zincblende SiC, Nb incorporated on the Si sublattice, BTE-RTA, T = 300 K, q = +1, n_def = 1e20 cm⁻³, carrier-phonon scattering not included
functional: r2SCAN + T-matrix and Boltzmann transport
remark: this method missed its lab check on dopants that give free carriers; the defect's scattering is probably a little low; may not be converged in the phonon mesh
phonon frequency at 50% cumulative lattice thermal conductivity: 2.1 THz
phonon MFP Λ at κ_cum/κL = 50%: 2300 nm